PBE+D3(BJ) predicts that PtPBr [P3m1] (remark: doubtful: the gap is so narrow that the bands may be crossed or inverted) has a theoretical smallest valence-to-conduction band gap at the same k-point of 1.150 eV.